WNi3 (P21/m) / r2SCAN meta-GGA / mean distance between the tungsten site and the 12 closest atoms 2.543 Å